HoB12 (Fm-3m): calculated and measured properties

Resistivity at 300 K. Calculations give 9.3 μΩ cm with r2SCAN meta-GGA. In the lab it is 15 μΩ cm (298 K) and 14.7 μΩ cm (UB12 type, 293 K).

Band gap. Calculations give 0.00 eV with OFR2, 0.00 eV with mBEEF, 0.00 eV with r2SCAN meta-GGA, 0.00 eV with DFT (PBEsol), 0.00 eV with PBEsol+U and 0.00 eV with LDA+U+SOC. In the lab it is 0 eV (metallic, no gap).

Debye temperature. Calculations give 1099 K with r2SCAN meta-GGA. Experiment gives 1234 K.

Density. Calculations give 4.767 g/cm³ with DFT (PBEsol) and 4.69 g/cm³ with r2SCAN meta-GGA. In the lab it is 4.655 g/cm³ (UB12 type), 4.67 g/cm³ (cubic) and 4.652 g/cm³ (X-ray density).

Lattice constant a. Calculations give 7.432 Å with DFT (PBEsol). Measurements give 7.492 Å (cubic dodecaboride).